DFT results

Crystal	Space group	System	Functional	Remark	Result
Au3Cd	Pm-3m	r2SCAN structure	HSE06 + Boltzmann transport with a constant mean free path	the same calculation in r2SCAN missed its lab check	single-band carrier concentration at 295 K from the absolute value of the mean RH 10.7 ×10²² cm⁻³; Hall-effect mobility at 295 K per nm of carrier mean free path 0.659 cm² V⁻¹ s⁻¹
aqueous conversion of [VCl2(OH)(H2O)3]⁺ (octahedral, doublet) to [VCl2(OH)(H2O)2]⁺ (trigonal bipyramidal, doublet)	-	balanced by liquid water	PBE0-D3(BJ)/SMD//B3LYP-D4 with no outer waters	not checked against measurements	standard free energy change ΔG° at 25 °C 17.6 kJ mol⁻¹
Ru(0001), with a quarter layer of O in hcp hollows (2×2)	-	intact adsorbed N2O, coverage 0.99 per nm²	r2SCAN on r2SCAN+rVV10 geometries	at best metastable, as a reacted form is lower	Φ (with adsorbate) 5.05 eV
monoclinic hafnium dioxide	P2₁/c	complex of substitutional Zr on the Hf site and N at an interstitial site, charge +2, C1 symmetry, local vibrational mode: the 2nd highest of 2, an asymmetric O-N-O stretch	PBEsol at r2SCAN's lattice	its lab check passed, but had no case like this	ω_harm 927 cm⁻¹
heavily germanium-doped ZnO (P63mc, 2.78% of the zinc replaced, 1.2×10²¹ dopant atoms/cm³)	-	periodic array of neutral dopants, at the undoped r2SCAN lattice, no spin-orbit coupling	HSE06 on r2SCAN geometries	not checked against measurements	band velocity renormalization v/v_undoped at the Fermi surface (corrected for Brillouin-zone folding) 1.04; spectral weight of the unfolded band at the Fermi surface 91 %; Ge-derived fraction of the band at the Fermi level EF 3.8 %; fraction of the band on the replaced host atom prior to doping, at the Fermi surface 1.2 %
the aqueous equilibrium [Au(H2O)2]⁺ + C2H4NO2⁻ ⇌ [Au(C2H4NO2)(H2O)] + H2O	-	ligand, in any protonation state: glycinate	PBE0-D3(BJ)/SMD//B3LYP-D4 with 12 explicit outer waters	the same calculation in ωB97M-V/SMD missed its lab check; the method's mean absolute error on like measurements is 2.2 log units	lg K for complex formation at 25 °C 9.7
HCl-modified Si(100) (3.4 HCl nm⁻² added to the bare p(2×2) buckled-dimer surface)	-	recoil ejection of Cl from the surface, kick along the outward normal to the Cl atom, which has 1 Cl-Si bond to the surface and is outermost, 1.18 nm² cell at 0 K, one trajectory after a recoil of 5.032 eV	r2SCAN molecular dynamics	-	largest force drawing Cl back toward the surface 2.64 eV/Å; Cl height change z − z0 at the peak restoring force 0.60 Å; zenith angle of the direction of travel as the ejected Cl clears the surface 20 degrees; in-plane kinetic energy of Cl on leaving the surface 0.06 eV; instantaneous kinetic energy of the substrate atoms as the Cl breaks clear 0.35 eV; maximum substrate atom displacement at the moment of Cl escape 0.27 Å
first transition state in the aqueous cleavage of the Si-Si bond of Si(OSiH3)(SiH3)(OH)-SiH3 (a cluster model of silicon with oxygen) by water	-	3 further explicit waters, in pure water, associative path; at this point: Si-O forms and 2 H transfers	ωB97M-V/SMD//B3LYP-D4	-	Si(central)–Si(leaving) Wiberg index 0.90; IAO net charge q(Si) of the central atom 1.11 e; IAO atomic charge on the departing Si atom 0.29 e; Wiberg bond index (WBI) for the incipient Si–O bond 0.48
splitting of NH₂NH* into co-products NH₂* and NH* on the (111) face of rhodium	-	-	optB88-vdW//rev-vdW-DF2	not checked against measurements	reaction energy at infinite separation of the adsorbed species -1.20 eV
the Au vacancy on Al/Au-terminated fluorite AuAl2(110)	-	ideal cut	RPBE + transition-state theory with r2SCAN vibrations	the same calculation in r2SCAN missed its lab check on pure metals' adatoms; its lowest form is Al vacancy plus Al on Au's site; a lower path may exist; may depend on the cell's size; this ideal face wouldn't be stable in equilibrium	decimal logarithm of the defect diffusivity in cm²/s for surface migration across [1̄10] at 300 °C -12.1; log10 surface mass diffusivity δD [cm³/s], stoichiometric crystal, across [1̄10], 100 °C -37.8; log10 surface mass diffusivity δD [cm³/s], stoichiometric crystal, across [1̄10], 300 °C -27.1; log10 surface mass diffusivity δD [cm³/s], stoichiometric crystal, across [1̄10], 400 °C -24.2
amorphous Si2N2O with 1.7 NH2, 3.4 OH and 3.4 NH per nm²	-	reaction O-H* + Ru(tmm)(CO)3 → O-Ru(CO)3(tmm·H)* (Ru(tmm)(CO)3 = tricarbonyl(trimethylenemethane)ruthenium), 1.18 nm² cell, gas at 10 Pa	transition-state theory on rev-vdW-DF2//r2SCAN+rVV10	this method missed its lab check on sticking probabilities; its edge-sharing tetrahedra may be unusually reactive; one patch of a glass that a learned potential made; the slab has a lower form	Arrhenius activation energy of the reaction from the adsorbed state at 250 °C 1.00 eV; lg(k/s⁻¹) for the reaction starting from the adsorbed state, 250 °C 2.9; log10 kr (reverse reaction, kr in s⁻¹) at 250 °C 6.3; log10 of the forward rate per site in s⁻¹ at 250 °C, ignoring the reverse reaction -5.1
amorphous Si₃N₄ film surface with NH₂ and NH site densities of 4.3 and 4.3 nm⁻², respectively	-	reaction N-H* + SiCl4 → N-SiCl3* + HCl, 1.16 nm² cell, gas at 10 Pa	transition-state theory on r2SCAN+rVV10	this method missed its lab check on sticking probabilities; its edge-sharing tetrahedra may be unusually reactive; one patch of a glass that a learned potential made; the adsorbed by-product has given its proton to another atom; the slab has a lower form	log10 kr (reverse reaction, kr in s⁻¹) at 250 °C -1.3
the reaction Ta(Cp)* → Ta* + (Cp)* on N-terminated ε-TaN(10-11)	-	-	optB88-vdW//rev-vdW-DF2	this method puts whole depositions too far uphill	reaction energy at infinite separation of the adsorbed species 1.34 eV
GaN(101̄0), outermost Ga atoms each bonded to one NH₂, outermost N atoms each bonded to one H	-	reaction N-H* + N-GaMe2* → (N)2GaMe* + CH4 (later ligand exchange; following N-H* + GaMe3 → N-GaMe2* + CH4; the grafted Ga is bonded to one N and one NH2 of the surface), 0.99 nm² cell	ωB97M-V//r2SCAN+rVV10	not checked against measurements	reaction energy to separated products at the most favorable site found 0.65 eV
Ag	Fm-3m	free-standing 1.31 nm diameter [100] nanowire, 32 atoms per repeat, 300 K, current along the wire	r2SCAN meta-GGA	not checked against measurements	ballistic conductance at E − EF = -0.2 eV 10.6 G₀; ballistic conductance at E − EF = -0.1 eV 11.0 G₀; ballistic conductance at E − EF = +0.1 eV 14.2 G₀; ballistic conductance at E − EF = +0.2 eV 13.0 G₀
α-quartz SiO2(10-10) with 7.6 vicinal silanols per nm²	-	Cl atom (in Cl3Hf; bonded to Hf; accepting an H bond from O; one of 3 alike) of the adsorbed product of the step O-H* + HfCl4 → O-HfCl3* + HCl, coverage 0.76 per nm²	HSE06 ΔSCF on r2SCAN+rVV10 geometries	its lab check passed, but had no case like this; the product may have lower forms	Cl 2p3/2 core ionization energy (relative to the vacuum level of the surface with no adsorbate, calibrated using one experimental peak) 204.54 eV
unsupported (1̄11) nanosheet comprising 6 cationic layers of m-HfO₂ (P21/c)	-	bare, doped with 1 Si for Hf per 44 Å² cell, dopants in the second cation layer	PBEsol on r2SCAN+rVV10 geometries	not checked against measurements	energy to dissolve Si, consuming low cristobalite and producing monoclinic HfO₂ 1.844 eV per Si; change in vacuum-level discontinuity on dopant incorporation (surface near the dopants minus remote surface) -0.09 eV
carborundum (SiC)	P6₃mc	substitutional Bi on the Si site at the (4,1) stacking fault on the (0001) plane, 4H polytype, Zhdanov numbers counted towards the Si face, charge +1, relative to its hexagonal site in the bulk on the polar fault's lower-energy side	PBEsol on rescaled r2SCAN geometries (VASP)	not checked against measurements; uncertain by about 0.005 eV from the potential step across the fault	relative energy of the site with local cubic stacking 0.3 Å from the fault midplane on the cation-face side 0.134 eV; relative defect energy ΔE at a cubic (k) site 2.2 Å from the fault mid-plane towards the anion-polar face 0.063 eV
P6₃mc phase of ZnO with 1.39% of its zinc atoms replaced by aluminum (5.9×10²⁰ cm⁻³)	-	periodic array of neutral dopants, at the undoped r2SCAN lattice, no spin-orbit coupling	r2SCAN meta-GGA	the same calculation in HSE06 missed its lab check	Fermi energy EF above the valence-band maximum (VBM) 2.096 eV; upward shift of the absorption onset energy 0.952 eV; electron conductivity effective mass 0.396 mₑ; ħω_p 1.43 eV
polar orthorhombic (Pca21) ZrO₂ with Ta on 12.5% of the cation sites and N on 6.25% of the anion sites	-	stress-free, one quasi-random Zr28Ta4O60N4 cell, single domain, axis 1 the long one and 3 along the polarization as counted from fluorite	r2SCAN+rVV10	not checked against measurements	C11 380 GPa; C22 400 GPa; C33 396 GPa; C23 134 GPa; C13 112 GPa; C12 143 GPa
elementary reaction Ir(acac)3(ads) → Ir(acac)2(ads) + acac(ads) on the Ir(111) surface	-	acac: acetylacetonate	rev-vdW-DF2	the barrier may be far too high, as the path may not begin at the reactant's lowest pose; DFT didn't follow the whole path	Ir-O bond length in the transition state (breaking bond) 2.05 Å; imaginary frequency of the transition state (magnitude, rigid slab) 87 cm⁻¹; net QTAIM charge on the adsorbate in the transition state -0.02 e; ZPE correction to Ea,fwd -0.01 eV
H_i in a-In-Ga-Zn-O (In:Ga:Zn = 4:1:1)	-	charge -1, as a hydroxyl whose O is bonded to In at 2.18 Å, In at 2.21 Å, with the next O 2.68 Å from H	r2SCAN meta-GGA	a learned potential made the glass; this method's wavenumbers just missed their lab check	O-H stretching vibration wavenumber without anharmonic correction 3332 cm⁻¹; O–H bond distance 0.980 Å; Bader charge of the hydrogen atom 0.49 e
carbon (C)	Fd3̄m	substitutional N on the C site at the 30° Shockley partial dislocation, Burgers vector 1/6⟨112⟩, line along ⟨110⟩, glide plane (111), core structure: glide set, with its core atoms paired along the line, one defect per 10.1 Å of line	r2SCAN meta-GGA	not checked against measurements	ε(+1/0) − E_VBM,bulk at the core 0.61 eV; ε(0/-1) − E_VBM,bulk at the core 2.88 eV; +1/0 charge-state transition energy in the bulk crystal, away from the dislocation, referenced to the bulk valence band edge 2.80 eV; 0/-1 charge-state transition energy in the bulk crystal, away from the dislocation, referenced to the bulk valence band edge 4.00 eV
a-InGaO (In:Ga = 3:1)	-	O atom (bonded to 3 In and 1 Ga; to 2 In and 1 Ga without the defect; 3.21 Å from the defect) at an O vacancy holding one H (charge -1; as H on metal; the missing O was bonded to 2 In and 1 Ga; nearest metals In at 2.0 Å, In at 2.0 Å, In at 3.4 Å, In at 3.4 Å and In at 3.5 Å)	LAK on r2SCAN geometries	such values missed their lab check; a learned potential made the glass; metals trap two of the electrons, and in HSE06 such forms are almost never as stable as charge +1	¹⁷O C_Q -2.48 MHz